DFT results

TiCu3 [Pmmn], uniaxial strain ∥ [010]: -3%, transverse dimensions constant / EAM (force field) / strain energy: 3.917 meV atom⁻¹ / longitudinal stress in uniaxial tension (+) or compression (−): -3.434 GPa
YScIn2N4 [P4mm] / HSE06 / computed VBM–CBM gap: 1.6 eV
B2NP [P-4m2], under an applied pressure of 8 GPa / PBEsol / min. optical phonon freq. at Γ (imag. as negative): 396.6 cm-1
Mg2GaGe [C2] / HSE06 / mean atomic volume: 20 Å³/atom
TaVSi2P2 [P4mm] / PET-OMat-S (machine-learned potential) / min. optical phonon freq. at Γ (imag. as negative): 149.6 cm-1
MgCd2S2Se [Imm2] / r2SCAN / modulus of rigidity (Hill average): 17.39 GPa / modulus of elasticity (Hill average): 47.39 GPa / Voigt-Reuss-Hill Poisson ratio ν_VRH: 0.362 / longitudinal sound velocity v_l (polycrystalline): 4.358 km s⁻¹ / isotropic aggregate V_S: 2.025 km s⁻¹
In3Ga2B2N7 [R3m] / r2SCAN / theoretical density: 6.178 g/cm3 / average nearest-neighbour interatomic distance: 1.815 Å / unit-cell parameter a: 3.188 Å / lattice parameter c: 55.30 Å / mean first-shell distance at the N site: 1.938 Å
Ta3Se [Pm-3n] / SevenNet-l3i5 (machine-learned potential) / mean atomic volume: 17 Å³/atom